Simulation summary

According to r2SCAN+D3(BJ)-ATM, a sulfur-on-bromine substitution in Ba2Br2CN2 [No. 12] (substitution level 1/8) has a net spin moment of the cell of 1 μB and a largest spin moment on one atom of 0.773 μB.

At the DFT-HSE06 level, a neutral native carbon interstitial in C6CoCs2LiN6 [No. 225] (32-atom simulation cell) shows a largest shift of a host atom of 0.419 Å.

According to rev-vdW-DF2, the (100) surface of Ti4Nb4Rh [I4/mmm] (9.6 Å film) has a density of states within about 0.2 eV of the Fermi level of 1.211 states/eV per atom.

At the DFT-r2SCAN level, a neutral lead vacancy in CdPb2Se4Sn [No. 166] (32-atom simulation cell) shows a mean outward shift of the defect site's first shell of neighbours of 0.141 Å and a largest shift of a host atom of 0.269 Å.